First-principles data

Formula & Space group & Method & Remark & N(E) within ~0.4 eV of E$_{F}$ [states/eV per atom] \\
\hline
NaPdAu3C6N6 & P312 & vdW-DF2 & doubtful: the average over energy may be far from the value at the Fermi level itself, and can even change the other way & 0.332 \\